{"compound": "Pd₂Sn₃", "space_group": "P6₃/mmc, No. 194", "system": "(10-10) in-plane biaxial strain of -1.5%", "method": "HSE06 hybrid DFT", "theoretical bandgap energy [eV]": 0.00}
{"compound": "C6H2F4O2", "space_group": "P21/c", "system": "at 0.5 GPa", "method": "DFT-LDA", "theoretical bandgap energy [eV]": 2.73}
{"compound": "BaBi₂S₆", "space_group": "P-31m, No. 162", "method": "HISS", "theoretical bandgap energy [eV]": 1.07}
{"compound": "WAu5", "space_group": "P-62m", "system": "+2.4% biaxial strain in the (0001) plane", "method": "GGA-PBEsol", "theoretical bandgap energy [eV]": 0.00}
{"compound": "Ir₇Ag", "space_group": "Fm-3m, No. 225", "method": "r2SCAN meta-GGA", "theoretical bandgap energy [eV]": 0.00}
{"compound": "Ca₄MgTe₄S", "space_group": "Immm, No. 71", "method": "evGW0@r2SCAN", "theoretical bandgap energy [eV]": 3.34}
{"compound": "Sr2SH2", "space_group": "P-3m1", "method": "SG4", "theoretical bandgap energy [eV]": 1.65}
{"compound": "CuBr2", "space_group": "I-42d", "method": "HSE06 hybrid DFT", "theoretical bandgap energy [eV]": 0.00}
{"compound": "Mo₃VSe₄Te₄", "space_group": "Pm, No. 6", "system": "uniaxial strain ε = -4.5% along [010]", "method": "OFR2", "theoretical bandgap energy [eV]": 0.00}
{"compound": "C₆HBr₂N₃O₆", "space_group": "C2, No. 5", "system": "under an applied pressure of 3 GPa", "method": "r2SCAN+D3(BJ)", "theoretical bandgap energy [eV]": 2.43}
{"compound": "Ti₂RuCoSb₂", "space_group": "R3m, No. 160", "method": "MS2", "theoretical bandgap energy [eV]": 0.00}
{"compound": "Li₂TlAsS₄", "space_group": "I-42m, No. 121", "system": "(100) in-plane biaxial strain of +0.5%", "method": "HSE06 hybrid DFT", "theoretical bandgap energy [eV]": 2.36}
{"compound": "Pd₃AuIn₅Sn₃", "space_group": "Cm, No. 8", "system": "using the Cu₃AuIn₅Sn₃ cell parameters", "method": "HSE06 hybrid DFT", "theoretical bandgap energy [eV]": 0.00}
{"compound": "C₁₈H₁₄O₂Se₂", "space_group": "P-1, No. 2", "system": "(010) in-plane biaxial strain of -0.75%", "method": "GW (G0W0@HSE06)", "theoretical bandgap energy [eV]": 2.12}
{"compound": "Pt₃AuZn₄", "space_group": "P4/mmm, No. 123", "system": "uniaxial strain ε = +1.5% along [100]", "method": "SCAN+rVV10", "theoretical bandgap energy [eV]": 0.00}
{"compound": "Mg₂Ga₂O₂Se₃", "space_group": "P-3m1, No. 164", "method": "HSE06+D3(BJ)", "theoretical bandgap energy [eV]": 1.07}
{"compound": "ordered Al₀.₆₂₅Ga₀.₃₇₅N", "space_group": "C222, No. 21", "system": "uniaxial strain ε = -0.75% along [100]", "method": "HSE06 hybrid DFT", "theoretical bandgap energy [eV]": 3.73}
{"compound": "Hf₂Zr₂C₃O", "space_group": "R-3m, No. 166", "system": "under an applied pressure of 5 GPa", "method": "HSE06 hybrid DFT", "theoretical bandgap energy [eV]": 0.00}
{"compound": "InB₃P₄", "space_group": "P3m1, No. 156", "method": "r2SCAN+rVV10", "theoretical bandgap energy [eV]": 0.00}
{"compound": "RbLiPbF₆", "space_group": "P312, No. 149", "method": "optB86b-vdW", "theoretical bandgap energy [eV]": 3.92}
{"compound": "KLiMnCl₆", "space_group": "P312, No. 149", "method": "PBEsol+SOC", "theoretical bandgap energy [eV]": 1.56}
{"compound": "C₂₂H₈NiO₆S₁₂", "space_group": "P2₁/c, No. 14", "method": "MGGAC", "theoretical bandgap energy [eV]": 0.60}
{"compound": "C₈H₆Se₂", "space_group": "P2₁/c, No. 14", "method": "DD-r2SCANH", "theoretical bandgap energy [eV]": 4.40}
{"compound": "AgCl3", "space_group": "R-3m", "method": "PBEsol0", "theoretical bandgap energy [eV]": 2.73}